[r2SCAN+rVV10] AlN(0001) with three NH2 and one NH3 per four surface Al atoms, bis(cyclopentadienyl)dimethylhafnium adsorbed, in-plane cell area 1.00 nm² (remark: the polar slab has an unscreened field): shift in the slab cell's dipole moment caused by adsorption (positive end towards vacuum counted as positive) = -0.27 e Å, ZPE correction to the adsorption energy = 0.01 eV, ΔS_ads (harmonic, 250 °C, 1 bar) = -178 J/(mol K)
[r2SCAN+rVV10] amorphous TiSi2O6 network, reaction Ti-O + H2O → Ti-OH + H-O of one molecule with one Ti-O bond, at one 2.18 Å bond selected for low transition-state and product energies, attacked Ti coordinated by 6 O, leaving O by 3 Ti, Ti–O–Ti angles of 92° and 98° to the breaking bond (remark: barely checked against measurements; a learned potential made the glass; other bonds change too; probably about 0.2 eV too low, to judge by coupled cluster on molecules; the search is unsure in glasses with a metal): transition-state energy relative to the gas-phase molecule and pristine glass = -0.59 eV, barrier to reaction from the molecule's energetically most favourable state beside the bond = 0.51 eV
[HSE06 on r2SCAN geometries] a-InGaZnO4 obtained at a quenching rate of 270 K ps⁻¹, Ga atom (bonded to 4 O at 1.84 to 1.93 Å), pristine, quenched model 3 (remark: such values missed their lab check; a learned potential made the glass): C_Q(⁷¹Ga) = 24.5 MHz
[PBEsol ΔSCF on r2SCAN+rVV10 geometries] Mo(110), with half a layer of O in threefold hollows (2×1), C atom (bonded to H, 2 C and Ru; one of 5 alike) of intact adsorbed RuCpEt(CO)2, coverage 0.89 per nm² (remark: not checked against measurements): core-level C 1s binding-energy shift (relative to C bonded to H, 2 C and Ru in gaseous RuCpEt(CO)2, after adding the adsorbate-free surface's work function) = -1.06 eV
[rev-vdW-DF2//r2SCAN+rVV10] amorphous HfO2 film surface with an areal OH density of 6.7/nm², reaction O-H* + Hf(MeCp)2Me(OMe) → O-Hf(MeCp)2(OMe)* + CH4 (Hf(MeCp)2Me(OMe) = methoxo(methyl)bis(methylcyclopentadienyl)hafnium), in-plane cell area 1.19 nm² (remark: not checked against measurements; one patch of a glass that a learned potential made): E(adsorbed products) − E(separated reactants) = -2.59 eV, ΔE_r for non-interacting reactants going to non-interacting products = -2.32 eV, energy cost of desorbing the volatile by-product = 0.28 eV
[LAK on r2SCAN geometries] amorphous In-Ga-Zn oxide (In:Ga:Zn = 1:2:1), Zn atom (bonded to 4 O at 1.93 to 2.05 Å), defect-free, quenched sample 3 (remark: such values missed their lab check; a learned potential made the glass): nuclear quadrupole coupling constant C_Q of ⁶⁷Zn = 15.1 MHz
[DD-PBE0 + transition-state theory with r2SCAN prefactors] an O vacancy in amorphous In-Ga-Zn oxide (In:Ga:Zn = 5:1:3), 168-atom sample no. 4 (remark: a learned potential made the glass; not checked against measurements; corrected for the glass's own relaxation): activation energy for defect diffusion (charge +2, 100–400 °C) = 1.73 eV, base-10 logarithm of the diffusivity prefactor D_0 in cm²/s in the +2 charge state, 100–400 °C = -1.2
[PBE0-D3(BJ)//ωB97X-D3(BJ)] gas-phase dissociative ionization e⁻ + SiH2Et → SiH2⁺ + C2H5 + 2 e⁻ (remark: not checked against measurements): thermochemical reaction threshold ΔE(0 K) = 11.66 eV
[ωB97M-V//r2SCAN+rVV10] SnO2 in its bulk form (P42/mnm), etch reaction SnO2(s) + 4 Hhfac(g) → Sn(hfac)4(g) + 2 H2O(g) (remark: only r2SCAN+rVV10 has a lab check's verdict): energy change of the overall reaction per etched atom = 0.52 eV
[DFT-PBEsol] wurtzite Al0.75Sc0.25N alloyed with La at 16.7% of the cation sites, cell relaxed to zero stress, single Al28Sc12La8N48 SQS, all units switched together via the layered hexagonal phase (remark: the same calculation in r2SCAN+rVV10 missed its lab check; real films switch at far lower fields): intrinsic coercive field from the maximum slope of the switching path, forward = 15.0 MV/cm, intrinsic coercive field from the maximum slope of the switching path, backward = 23.0 MV/cm
[r2SCAN+rVV10] a free-standing (111) film of 8 cation layers cut from polar orthorhombic (Pca21) ZrO2, polar axis c, with 4 × (O replaced by 2 F) on each face per 46 Å² cell (remark: not checked against measurements): cation sublattice layer spacing L1–L2 (L1 at the positive face of the polarization P) = 3.166 Å, cation sublattice layer spacing L2–L3 (L1 at the positive face of the polarization P) = 2.972 Å, cation sublattice layer spacing L3–L4 (L1 at the positive face of the polarization P) = 2.982 Å, cation sublattice layer spacing L4–L5 (L1 at the positive face of the polarization P) = 2.989 Å, cation sublattice layer spacing L5–L6 (L1 at the positive face of the polarization P) = 2.988 Å, cation sublattice layer spacing L6–L7 (L1 at the positive face of the polarization P) = 2.988 Å
[DFT-PBEsol] orthorhombic Ca3Rh8B6 (calcium rhodium boride) (No. 69), r2SCAN-optimized geometry with lattice parameters a < b < c: ρλ along the a axis at constant λ = 19.6 ×10⁻¹⁶ Ω m², ρ₀λ product along b (constant mean free path approximation) = 24.1 ×10⁻¹⁶ Ω m², resistivity–mean free path product for transport along c, constant-λ approximation = 19.0 ×10⁻¹⁶ Ω m², resistivity-mean free path product ρλ in the constant-λ approximation (from the orientationally averaged conductivity) = 20.7 ×10⁻¹⁶ Ω m²
[optB88-vdW//rev-vdW-DF2] Mo(OH)Cl4* + H* → MoCl4* + H2O* on Si-terminated Mo3Si(110) (remark: the same calculation in rev-vdW-DF2 missed its lab check; only an estimate, as no saddle converged; further bonds break past the saddle): activation energy E_a (reference: reactants adsorbed separately) = 1.25 eV
[transition-state theory with Eckart tunneling on r2SCAN-D4//ωB97X-D3(BJ)] vapor-phase conversion of CuCl and SiH(CH3)3 into CuH and SiCl(CH3)3 by exchange of ligands (remark: not checked against measurements; overstated, as the saddle lies below the reactants; the pair may be trapped as a complex): log10 k at 100 °C (high-pressure limit, k in cm³ molecule⁻¹ s⁻¹) = -9.7, log10 k at 200 °C (high-pressure limit, k in cm³ molecule⁻¹ s⁻¹) = -9.7, log10 k at 300 °C (high-pressure limit, k in cm³ molecule⁻¹ s⁻¹) = -9.7, log10 k at 400 °C (high-pressure limit, k in cm³ molecule⁻¹ s⁻¹) = -9.8
[TASK on r2SCAN geometries] tellurium-doped silicon (Fd-3m) with a substitutional dopant concentration of 9.2×10²⁰ cm⁻³ (1.85 at.%), neutral dopants on a regular lattice, r2SCAN cell of the dopant-free crystal, SOC off (remark: not checked against measurements): E_F − E_C (rigid-band approximation, undoped host at the same electron concentration) = 0.398 eV, electronic density of states at E_F from the undoped band structure, rigidly filled with the same number of conduction electrons = 8.2e+21 per eV per cm³
[DFT-HSE06] V (Im-3m), r2SCAN structure: ρ₀λ product (constant mean free path approximation) = 3.59 ×10⁻¹⁶ Ω m²